Computed values

ωB97M-V/SMD//B3LYP-D4 with no outer waters predicts that aqueous-phase [WO₂(C₂H₄O₂)₂(OH)₂] (distorted octahedral, singlet, ligand bound by 2 carboxyl O, protonated at carboxyl O ×2; ligand, in any protonation state: acetate) has an intrinsic atomic orbital charge on W of 2.06 e, a mean intrinsic atomic orbital charge per acetate ligand of 0.05 e, a mean intrinsic atomic orbital charge per hydroxide ligand of -0.39 e, a mean intrinsic atomic orbital charge per oxo ligand of -0.69 e and an intrinsic atomic orbital charge on the most positive H of 0.422 e.

ωB97M-V/SMD//B3LYP-D4 with no outer waters predicts that aqueous [WF7(OH)]²⁻ (dodecahedral, singlet) has an intrinsic atomic orbital charge on W of 2.48 e, a mean intrinsic atomic orbital charge per F ligand of -0.58 e, an intrinsic atomic orbital charge on the hydroxide ligand of -0.39 e and an intrinsic atomic orbital charge on the most positive H of 0.397 e.

ωB97M-V/SMD//B3LYP-D4 with no outer waters predicts that [WOF₄(OH)]− in water (geometry: octahedral, multiplicity: 1) has an intrinsic atomic orbital charge on W of 2.29 e, a mean intrinsic atomic orbital charge per F ligand of -0.58 e, an intrinsic atomic orbital charge on the hydroxide ligand of -0.34 e, an intrinsic atomic orbital charge on the oxo ligand of -0.64 e and an intrinsic atomic orbital charge on the most positive H of 0.424 e.

ωB97M-V/SMD//B3LYP-D4 with no outer waters predicts that aqueous-phase [WCl₅(H₂O)] (oct., spin mult. 2) has an intrinsic atomic orbital charge on W of 1.41 e, a mean intrinsic atomic orbital charge per Cl ligand of -0.34 e, an intrinsic atomic orbital charge on the water ligand of 0.26 e, an intrinsic atomic orbital charge on the most positive H of 0.463 e and a spin population on W of 0.88.